Calculated properties

Fe₂Pd₂Al (R-3m, no. 166) by r2SCAN -> computed energy gap 0.00 eV
ordered TiPtGe₀.₅Si₀.₅ (R3m, no. 160), biaxially strained by -3% in the (0001) plane by HSE06 -> computed energy gap 1.55 eV
Zn2SnSiP4 (I-4) by evGW0@r2SCAN -> computed energy gap 2.11 eV
V₇Ge (Pm-3, no. 200) by PBEsol -> computed energy gap 0.00 eV